First-principles data

| Compound | Functional | Remark | Result |
|---|---|---|---|
| amorphous aluminum lanthanum boron oxynitride (La/(Al+La+B) = 0.14, B/(Al+La+B) = 0.07, N/(N+O) = 0.1) | r2SCAN+U with HSE06's shift | a learned potential made the glass | theoretical Eg (Tauc) 5.349 eV; index of refraction at 633 nm 1.775 |
| amorphous Sb0.14Te0.86 | r2SCAN with HSE06's shift | - | theoretical Eg (Tauc) 0.665 eV |
| amorphous Ga0.07Te0.78Se0.15 | r2SCAN with HSE06's shift | - | theoretical Eg (Tauc) 0.765 eV |
| amorphous Ga17In6Te77 | r2SCAN with HSE06's shift | - | theoretical Eg (Tauc) 0.816 eV |
| amorphous Sb0.18Te0.31Se0.51 | r2SCAN with HSE06's shift | - | theoretical Eg (Tauc) 1.077 eV; index of refraction at 1550 nm 3.417 |
| amorphous Ge0.29Sb0.34Te0.37 | r2SCAN with HSE06's shift | a learned potential made the glass; this method failed a lab check: Tauc gap, between like materials | theoretical Eg (Tauc) 0.419 eV |
| amorphous Si0.57B0.23La0.2O1.78 | r2SCAN+U with HSE06's shift | a learned potential made the glass | theoretical Eg (Tauc) 6.646 eV; index of refraction at 633 nm 1.621 |
| amorphous Si5Te77Se18 | r2SCAN with HSE06's shift | - | theoretical Eg (Tauc) 0.764 eV |
| amorphous Ge0.19Sb0.39Te0.24Se0.18 | r2SCAN with HSE06's shift | a learned potential made the glass; this method failed a lab check: Tauc gap, between like materials | theoretical Eg (Tauc) 0.422 eV |
| amorphous Sb20Te66Se14 | r2SCAN with HSE06's shift | - | theoretical Eg (Tauc) 0.704 eV |
| amorphous Ge0.28Si0.06Sb0.07Te0.59 | r2SCAN with HSE06's shift | a learned potential made the glass; this method failed a lab check: Tauc gap, between like materials | theoretical Eg (Tauc) 0.663 eV |
| amorphous Si64B26La10 oxide | r2SCAN+U with HSE06's shift | a learned potential made the glass | theoretical Eg (Tauc) 6.815 eV; index of refraction at 633 nm 1.530 |
| amorphous Ge0.26Sb0.29Te0.4Se0.05 | r2SCAN with HSE06's shift | a learned potential made the glass; this method failed a lab check: Tauc gap, between like materials | theoretical Eg (Tauc) 0.459 eV |
| amorphous Ge0.14Sb0.49Te0.17Se0.2 | r2SCAN with HSE06's shift | a learned potential made the glass; this method failed a lab check: Tauc gap, between like materials | theoretical Eg (Tauc) 0.355 eV |
| amorphous Ge47In13Te40 | r2SCAN with HSE06's shift | a learned potential made the glass; this method failed a lab check: Tauc gap, between like materials | theoretical Eg (Tauc) 0.335 eV |
| amorphous In0.19Ge0.27Te0.54 | r2SCAN with HSE06's shift | a learned potential made the glass; this method failed a lab check: Tauc gap, between like materials | theoretical Eg (Tauc) 0.569 eV |